Calculated properties

Q: What does DFT (PBEsol) give for hafnium grain-boundary diffusion along the CSL Σ5 (210)[001] symmetric tilt boundary in face-centred cubic rhodium (remark: the same calculation in r2SCAN missed its lab check)?
A: The Q along [12̄0] (formation + migration) is 2.71 eV.